Simulation summary

FrRbK2OI2 (space group I4mm) | HSE06 hybrid DFT | calculated E_g (direct) 2.366 eV
In₄As₂PSb (space group I-4, No. 82), +1% biaxial strain in the (001) plane | r2SCAN meta-GGA | energy difference ΔE with respect to the unstrained lattice 1.385 meV atom⁻¹ | average in-plane normal stress (+ tensile, − compressive) 0.748 GPa
WCrV (space group I4mm, No. 107) | SevenNet-l3i5 (machine-learned potential) | Hill shear modulus 47.40 GPa | Hill Young's modulus E_H 132.9 GPa | elastic tensor component C11 286.5 GPa | elastic tensor component C12 201.3 GPa | elastic tensor component C13 192.6 GPa | elastic tensor component C33 274.7 GPa
PdV2O6 (space group C2/m) | DFT (PBEsol) (remark: without LO-TO splitting) | highest optical phonon frequency at Γ 982 1/cm
KScSSe (space group P3m1) | mBEEF | enthalpy of formation -1.8 eV per atom
Ga₂Se₂Te (space group I4₁md, No. 109), -3% biaxial strain in the (110) plane | HSE06 hybrid DFT | wavenumber of the lowest-lying optical phonon at the Brillouin zone centre (negative if imaginary) 43.61 1/cm
InAlS2 (space group Cm) | MS1 | harmonic average of the effective mass of holes over crystal directions 0.404 mₑ
ZnRu₂W (space group Fm-3m, No. 225) | LAK | cell volume per atom 14 A^3/atom
Al₄Ru₅Ta (space group P4/mmm, No. 123) | HSE06 hybrid DFT | elastic tensor component C33 416.4 GPa | elastic tensor component C44 117.4 GPa | isotropic Poisson ratio (VRH) 0.266 | speed of sound (longitudinal, polycrystalline) 6.505 km/s | polycrystalline shear wave velocity 3.675 km/s | Debye temperature derived from elastic moduli 508.4 K
WVNbTi (space group F-43m, No. 216), at 6 GPa | HSEsol+SOC | wavenumber of the lowest-lying optical phonon at the Brillouin zone centre (negative if imaginary) 166.8 1/cm
MgAl2Si2 (space group P-3m1) | DFT (PBEsol) | enthalpy of formation 0.0 eV per atom
Ni₂IrNbTa₂ (space group I4mm, No. 107) | DFT (PBEsol) | enthalpy of formation -0.3 eV per atom
PdLiIn2 (space group Fm-3m) | DFT-LDA | cell volume per atom 17 A^3/atom
CsInS2 (space group C2/c), on the lattice of CsGaS2 | DFT (PBEsol) | static dielectric constant ε_0 8
GaPdHfLi (space group F-43m, No. 216), on the lattice of LiTiPdGa | DFT (PBEsol) | wavenumber of the lowest-lying optical phonon at the Brillouin zone centre (negative if imaginary) 189.3 1/cm
SnCSi (space group P-3m1, No. 164) | MACE-MPA-0 (machine-learned potential) | cell volume per atom 17 A^3/atom
SbTe₅ (space group P2/m, No. 10), +3% biaxial strain in the (001) plane | DFT-LDA | cell volume per atom 32 A^3/atom
AgPd (space group Pmma, No. 51) | DFT (PBEsol) | calculated band gap 0.0 eV
CsCl-type CoSi (space group Pm-3m, No. 221), -2.25% biaxial strain in the (001) plane | MVS | magnetic moment 0.3 μB per atom
CoHf₅ (space group P4/mmm, No. 123) | DFT (PBEsol) | bulk modulus K 125 GPa
SnZrBr6 (space group R-3) | PET-OMAD-S (machine-learned potential) (remark: without LO-TO splitting) | highest optical phonon frequency at Γ 195 1/cm
Hg₄MgSeTe₄ (space group Imm2, No. 44) | PET-OMat-S (machine-learned potential) | cell volume per atom 35 A^3/atom
GeSi₅ (space group Imm2, No. 44), -2.25% uniaxial strain along [010] | r2SCAN meta-GGA (remark: without LO-TO splitting) | highest optical phonon frequency at Γ 520 1/cm
cinnabar-phase CdTe, +0.5% uniaxial strain along [1-100] | DFT-LDA | calculated band gap 0.5 eV [experiment: unstrained CdTe (F-43m): band gap 1.47 eV (direct)]
MgHgS2 (space group I-42d) | DFT (PBEsol) (remark: doubtful) | average electronic part of the relative permittivity 6.223 | orientation-averaged phonon thermal conductivity at 300 K 1.551 W m⁻¹ K⁻¹ | κ_lat ⊥ c at 300 K 1.550 W m⁻¹ K⁻¹ | κ_L along the c axis at 300 K 1.552 W m⁻¹ K⁻¹ | κ_l,avg (300 K, no isotope scattering) 1.571 W m⁻¹ K⁻¹ | zero-frequency electronic refractive index (directional average) 2.494
CuC₄N₂H₄Cl₂ (space group C2/m, No. 12), at 6 GPa | rVV10 | magnetic moment 0.1 μB per atom
CdSnS2 (space group P63mc) | rVV10 (remark: without LO-TO splitting) | highest optical phonon frequency at Γ 309 1/cm
TiAg₂BaF₈ (space group P2/m, No. 10), +1.5% biaxial strain in the (100) plane | DFT (PBEsol) | calculated band gap 2.1 eV
NbCo2Cu (space group Fm-3m) | DFT (PBEsol) | enthalpy of formation -0.1 eV per atom
AgCu (space group P63/mmc) | DFT (PBEsol) | density of electronic states g(E) within roughly 0.2 eV on either side of the Fermi level 0.268 states/eV per atom | average Fermi velocity 7.939 10⁵ m/s | free-carrier plasma energy averaged over all directions 6.207 eV | basal-plane Drude plasma energy ħω_p 5.892 eV | bare c-axis plasma frequency ω_p,c 6.793 eV | direction-averaged resistivity scaling figure of merit (ρ_0λ) 12.50 10⁻¹⁶ Ω m²
Al₃LiTi₂ (space group Cmmm, No. 65) | r2SCAN meta-GGA | electron-phonon resistivity at 300 K 16 uOhm cm
Rb2KInBr4 (space group P2/m), +2% uniaxial strain along [001], other dimensions held | DFT (PBEsol) (remark: without LO-TO splitting) | highest optical phonon frequency at Γ 116 1/cm